Simulation summary

gaseous Sn(NHMe)(NEtMe)⁺, doublet, cation of: (ethylmethylamido)(methylamido)tin / ωB97X-D3(BJ) / shortest Sn–N bond length (central atom to ligand): 1.978 Å / largest Sn–N separation between centre and ligand: 2.263 Å / N–Sn–N valence angle: 90 degrees